{"compound": "short-circuited Ru(0001)/Hf0.5Zr0.5O2(111)/Ru(0001) capacitor with a polar Pca2_1 film", "system": "thickness: 6 cation planes, alloy: ordered, electrodes: hcp Ru strained to the film, model: abrupt single-domain, P reference: cubic fluorite, top interface: +1/2 N per outermost cation, P direction: bottom to top", "method": "LDA on r2SCAN+rVV10 geometries", "remark": "not checked against measurements; includes any change in the interface's reconstruction", "energy change from the stoichiometric interface (relative to N2 at 0 K, uncorrected) [eV per N added]": -1.45}
{"compound": "shorted parallel-plate capacitor made of (0001)-oriented WZ Al0.67Sc0.33N and (111)-oriented, titanium-terminated TiN electrodes", "system": "8 cation planes thick, ordered alloy with zigzag chains of the rarer cation, rock-salt TiN strained to fit the film, abrupt single-domain model, with 2/3 N added for each outermost cation at its top interface, polarized away from the top interface", "method": "PBEsol on r2SCAN+rVV10 geometries", "remark": "not checked against measurements; the electrode is strained by up to 5.6%; an electrode reconstructed; includes any change in the interface's reconstruction", "energy change from the stoichiometric interface (relative to N2 at 0 K, uncorrected) [eV per N added]": -0.90}
{"compound": "wurtzite Al0.67Sc0.33N(0001) film sandwiched between two Al(111) electrodes under short-circuit boundary conditions", "system": "8 cation planes thick, ordered alloy with zigzag chains of the rarer cation, fcc Al strained to fit the film, abrupt single-domain model, with 1 N added for each outermost cation at its top interface, polarized away from the top interface", "method": "r2SCAN+rVV10", "remark": "not checked against measurements; an electrode reconstructed; an electrode reconstructed in the reference capacitor; includes any change in the interface's reconstruction", "energy change from the stoichiometric interface (relative to N2 at 0 K, uncorrected) [eV per N added]": -3.02}
{"compound": "a shorted capacitor of wurtzite Al0.67Sc0.33N (0001) between Pt(111) electrodes", "system": "8 cation planes thick, ordered alloy with zigzag chains of the rarer cation, fcc Pt strained to fit the film, abrupt single-domain model, with 2/3 N added for each outermost cation at its top interface, polarized toward the top interface", "method": "RPBE on r2SCAN+rVV10 geometries", "remark": "not checked against measurements; includes any change in the interface's reconstruction", "energy change from the stoichiometric interface (relative to N2 at 0 K, uncorrected) [eV per N added]": 1.15}